Calculations on Ga substituting for Cr in a sheet of GeCrTe3 (1 in 6) with PBEsol yield an E$_{vac}$ − E$_{CBM}$ of 4.79 eV.